Crystal  System  Method  Remark  Total ionization cross section at an incident electron energy of 200 eV [Å²]  Total ionization cross section at an incident electron energy of 500 eV [Å²]  Total ionization cross section at an incident electron energy of 1000 eV [Å²]
gaseous AlMeF2  name: difluoro(methyl)aluminium  binary-encounter-Bethe (BEB) theory on G0W0 levels//ωB97X-D3(BJ)  not checked against measurements  6.48  4.04  2.51
gaseous IrF4  name: iridium tetrafluoride  binary-encounter-Bethe (BEB) theory on G0W0 levels//ωB97X-D3(BJ)  not checked against measurements  8.72  5.76  3.67
gaseous BF3(NCMe)  name: (acetonitrile)trifluoroboron  binary-encounter-Bethe (BEB) theory on G0W0 levels//ωB97X-D3(BJ)  not checked against measurements  9.57  6.12  3.85
gaseous BrF5  name: bromine pentafluoride  binary-encounter-Bethe (BEB) theory on G0W0 levels//ωB97X-D3(BJ)  not checked against measurements  8.47  5.63  3.60
gaseous SO2H2  name: dihydridodioxosulfur  binary-encounter-Bethe (BEB) theory on G0W0 levels//ωB97X-D3(BJ)  not checked against measurements  5.55  3.42  2.11
gaseous TaF4(OH)  name: tetrafluoro(hydroxo)tantalum  binary-encounter-Bethe (BEB) theory on G0W0 levels//ωB97X-D3(BJ)  not checked against measurements  9.40  6.20  3.94